Cs2Zn2BiP (space group P-6m2) by DFT (PBEsol) => volume 32.9 Å³/atom
CuBiOTe (space group P4/nmm) by mTASK => calculated smallest direct gap 0.693 eV
Pb2ZrSnO6 (space group Pmm2) by GW (G0W0 from PBEsol) => calculated smallest direct gap 3.804 eV
Y2C3N6 (space group R-3c), biaxially strained by +2.4% in the (0001) plane by r2SCAN meta-GGA => volume 16.8 Å³/atom
LiTaO3 (space group Pm-3m) by DFT-LDA (remark: doubtful) => hole mass (harmonic mean over directions) 1.627 m_e
SrTlO6Br (space group P312), in the SrTlO6I lattice by HSE06 hybrid DFT => calculated smallest direct gap 2.367 eV, shear modulus (Hill average) 31.96 GPa, Young's modulus (Hill average) 82.68 GPa, elastic constant C11 158.6 GPa, elastic constant C12 84.87 GPa, elastic constant C13 25.72 GPa
MgSn2I6 (space group C2/m) by r2SCAN+rVV10 => formation energy -1.01 eV/atom
TaCoNi2 (space group Pmmn) by MS-B86bl (remark: doubtful: it includes the strain energy of another functional's geometry) => energy relative to the Amm2 structure 29.64 meV/atom
Sn2S3Se, sheet by r2SCAN meta-GGA => electron affinity 5.22 eV
PtPdSi2 (space group Pmc21) by MACE-MPA-0 (machine-learned potential) => volume 15.0 Å³/atom
BC2V6 (space group R-3), biaxially strained by -0.5% in the (0001) plane by DFT (PBEsol) => volume 10.8 Å³/atom
C6H2Br2N2O (space group P212121), at 1 GPa by rVV10 => electron effective mass 3.72 m_e
Cu2CdGeSe2Te2 (space group Fmm2) by r2SCAN meta-GGA => lattice constant a 8.451 Å, lattice constant b 8.494 Å, lattice constant c 11.52 Å, density 5.824 g/cm³, mean distance to the nearest neighbour 2.501 Å
Cu2ZnSnS4 (space group C2) by r2SCAN meta-GGA => calculated band gap 0.51 eV
Pd3Se4 (space group C2/m) by optB88-vdW => density of states within about 0.2 eV of the Fermi level 0.469 states/eV per atom
Al7P5As2 (space group R3m) by r2SCAN meta-GGA => formation energy -0.71 eV/atom
Bi2VAlO6 (space group P4/mmm) by DFT (PBEsol) => reflectance at 589 nm 16.76 %, refractive index at 589 nm 2.292, extinction coefficient at 589 nm 0.419, refractive index at 193 nm 1.868, extinction coefficient at 193 nm 2.420
TaPtS2Se2 (space group P2/m), 8 GPa by HSE06+D3(BJ) => density of states within about 0.2 eV of the Fermi level 0.382 states/eV per atom
Mn3Ga (space group P63/mmc) by DFT (PBEsol) => magnetic moment 0.78 μB/atom [experimental value: Mn3Ga (D022, I4/mmm): saturation moment per atom 0.26 μB]
Cs2Ba2STe2 (space group C2/m) by HSE06 hybrid DFT => electron effective mass 0.28 m_e
GeSnSSe3 (space group Cm), in the TiSnSSe3 lattice by HSE06 hybrid DFT => calculated smallest direct gap 1.201 eV
ZrAuPb (space group Pnma) by MS-B86bl (remark: doubtful: it includes the strain energy of another functional's geometry) => formation energy -0.28 eV/atom
YScAl2N4 (space group I-4m2) by HSE06 hybrid DFT => lattice constant a 4.545 Å, lattice constant c 8.426 Å, density 4.653 g/cm³, mean distance to the nearest neighbour 2.030 Å
SnGeBi4Se8 (space group R3m) by r2SCAN meta-GGA => hole mass (harmonic mean over directions) 0.829 m_e, median energy of the optical transitions 3.127 eV